DFT (r2SCAN) predicts that LaAlNb2O8 in P-3m1 has a calculated band gap of 4.83 eV.